DFT results

[PBE0] Li2SiO3 (Cmc21): total magnetic moment per atom = 0.00 Bohr magnetons per atom
[r2SCAN+rVV10] V8O (P-1, triclinic): total magnetic moment per atom = 0.00 Bohr magnetons per atom